Computed values

Crystal & System & Functional & Remark & Result \\
\hline
two-atom system of uncharged Cr and Zr in free space & lowest-lying state found, classical elastic scattering, repulsive part of the interaction, vs. relative kinetic energy & scalar-relativistic PBE0 & not checked against measurements & momentum-transport cross section for collisions at 100 eV 3.60 Å²; momentum-transport cross section for collisions at 300 eV 2.35 Å²; momentum-transport cross section for collisions at 1000 eV 1.33 Å²; momentum-transport cross section for collisions at 3000 eV 0.672 Å² \\
hydroxylated cubic bixbyite In$_{2}$O$_{3}$(111) with 3.4 bridging OH groups per nm² & reaction O-H* + HfCl4 → O-HfCl3* + HCl (first ligand exchange), 1.78 nm² supercell & ωB97M-V//r²SCAN+rVV10 & r2SCAN+rVV10 missed its lab check on barriers; the saddle may be that of another motion & activation energy from the adsorbed state 1.47 eV; E$_{TS}$ − E(separated reactants) -1.42 eV \\